When a Hf–O defect pair ($\mathrm{Hf_{La}}$–$\mathrm{O_{i}}$) in hexagonal lanthanum(III) oxide (P$\bar{3}$m1) (charge 0, spin 1/2, about Cs symmetry, nucleus: La with 7 O at 2.33 to 2.92 Å, 5.27 Å from the atom with the most spin) is calculated with PBEsol on HSE06 geometries (remark: this charge is never the stable one; the isotropic part lacks core polarization), the isotropic hyperfine constant a$_{iso}$ of ¹³⁹La is -5.06 MHz and the ¹³⁹La dipolar hyperfine term A$_{dip}$ (A∥ = A$_{iso}$ + 2A_dip) is 0.39 MHz.